Compound	Space group	Case	Theory	Maximum distance from S to its first-shell neighbors [Å]	Perpendicular strain ε⊥ along the (010) normal [%]
monoclinic ordered GeS0.25Te0.75	Pm	+3% biaxial strain in the (010) plane	r2SCAN+rVV10	2.540	-1.395